Simulation summary

[r²SCAN] PrRhIn5 (P4/mmm, tetragonal), isolated Cr solute atom (remark: it replaces Rh; 4f moments left out): heat of solution at saturation = 0.38 eV, change of volume = 7.7 Å³ per solute atom, solute moment = 3.4 μB
[r²SCAN] theta-tantalum nitride (P-6m2, hexagonal), isolated Ru solute atom (remark: it replaces Ta): heat of solution at saturation = 2.36 eV, change of volume = -0.5 Å³ per solute atom
[r²SCAN] L21 Co2FeGe, isolated Ag solute atom (remark: it replaces Fe): heat of solution at saturation = 1.33 eV, change of volume = 2.3 Å³ per solute atom
[r²SCAN] CoNi3Si8 (Pm-3m, cubic), isolated Zr solute atom (remark: it replaces Si): heat of solution at saturation = 2.63 eV, change of volume = 13.8 Å³ per solute atom
[r²SCAN] D024 ZrPd3 (P6_3/mmc, hexagonal), isolated Mo solute atom (remark: it replaces Zr): heat of solution at saturation = 0.84 eV, change of volume = -3.1 Å³ per solute atom, solute moment = 1.7 μB
[r²SCAN] V12Al3C8 (P6_3/mcm, hexagonal), isolated P solute atom (remark: it replaces Al): heat of solution at saturation = 1.13 eV, change of volume = -3.7 Å³ per solute atom
[r²SCAN+rVV10] laitakarite (Bi4Se3) (R-3m, rhombohedral), isolated Al solute atom (remark: it replaces Bi): heat of solution at saturation = 0.97 eV, change of volume = -13.2 Å³ per solute atom
[r²SCAN] ordered Sn0.125Ge0.875 (P-43m, cubic), isolated Zn solute atom (remark: it replaces Sn): heat of solution at saturation = 0.71 eV, change of volume = -12.3 Å³ per solute atom